Q: What does HSE06 give for SrCuGa2Al(100) (space group I-4m2, No. 119) (10.5 Å thick)?
A: The WF is 3.72 eV.

Q: What does HSE06 give for the (110) surface of Mo2GeSi3 (space group P4mm) (9.1 Å film)?
A: The WF is 4.16 eV.

Q: What does HSE06 give for the (11-20) surface of Sc2Zr3Zn2 (space group R3m) (7.2 Å film)?
A: The WF is 3.87 eV.

Task: estimate the r2SCAN result for a (0001) film of Mg6Ir2Rh (about 8 Å thick (on the ordered crystal's own axes)).
Answer: WF 3.22 eV

Task: estimate the HSE06 result for PtAgCu5Al(11-20) (space group R3m, No. 160) (4.2 Å thick).
Answer: WF 4.50 eV

Task: estimate the HSE06 result for Ti2Co2NiSi4(11-20) (space group P-3m1, No. 164) (3.8 Å thick).
Answer: WF 4.14 eV

Task: estimate the r²SCAN+D3(BJ)-ATM result for AlB2N2P(100) (space group I-4m2, No. 119) (4.5 Å thick).
Answer: WF 4.86 eV

Q: What does MGGAC give for a (010) film of Hf3Pd2NiGaAl2 (~12 Å slab cut parallel to {10-10} of the hexagonal parent structure, with Cu occupying the outermost Pd sites)?
A: The WF is 4.14 eV.

Task: estimate the PBEsol result for TaVSi(001) (space group Pnma, No. 62) (3.9 Å thick).
Answer: WF 4.59 eV

Task: estimate the PBEsol result for the (001) surface of TiNb2Si6 (space group C222) (13.1 Å film).
Answer: WF 4.03 eV

Task: estimate the LDA result for YCu4Al2(101) (space group I4/mmm, No. 139) (11.9 Å thick).
Answer: WF 4.88 eV

Q: What does r2SCAN give for RuIrNi2Al4(11-20) (space group R-3m, No. 166) (6.2 Å thick)?
A: The WF is 4.87 eV.

Q: What does LDA give for La2Cu2O5(010) (space group Pbam, No. 55) (15.6 Å thick)?
A: The WF is 4.54 eV.

Task: estimate the HSE06 result for HfZr4Zn(101) (space group P4/mmm, No. 123) (12.2 Å thick).
Answer: WF 3.36 eV

Task: estimate the PBEsol result for Ba2Pt2In(010) (space group C2/c, No. 15) (9.3 Å thick).
Answer: WF 2.73 eV

Task: estimate the TM result for TaNbWMo(110) (space group P4mm, No. 99) (4.5 Å thick).
Answer: WF 4.61 eV